Computed values

When interstitial hydrogen in amorphous gallium zinc oxide (Ga:Zn = 5:1) (sample-averaged, E_F = CBM, ½H2 reference) is calculated with HISS (remark: a learned potential made the glass; the activation energy is too high, to judge by measurements), the lowest formation energy plus long-range migration barrier (charge +1) is 1.50 eV. We ran vdW-DF2 on PCl3 adsorbed on bare Mo(110) (coverage 0.89 per nm², reacted: split into P (on Mo) and 3 × Cl (on Mo), 3 P-Cl bonds opened) (remark: the same calculation in r2SCAN+rVV10 missed its lab check) and found that its reactive adsorption energy from the gas (negative if exothermic) is -6.98 eV. When the reaction SiH3Cl(g) → SiH3* + Cl* (dissociative adsorption; SiH3 goes to the Si rest atom and Cl to the Si adatom) at an adatom and the nearest rest atom (bare Si and bare Si) on clean Si(111)-2×2 with adatoms (1.54 nm² cell) is calculated with transition-state theory on rev-vdW-DF2//r2SCAN+rVV10 (remark: r2SCAN+rVV10 missed its lab check on barriers), the log10 of the rate constant of crossing the barrier in s⁻¹ (from the adsorbed state, 800 °C) is 10.5 and the log10 of the rate constant of crossing the barrier in s⁻¹ (from the adsorbed state, 1000 °C) is 10.6. We ran r2SCAN + Boltzmann transport on fcc Cu(100) with an ordered adlayer of one O atom per two primitive surface cells (c(2×2) pattern, 13 Å² surface cell) (remark: this method missed its lab check; the layer's order was imposed) and found that its diffuseness 1 - p of electron scattering (share of drift momentum lost, 0 if specular) is 0.099 and its added resistivity times thickness per surface of a thick film is 1.13 μΩ cm nm.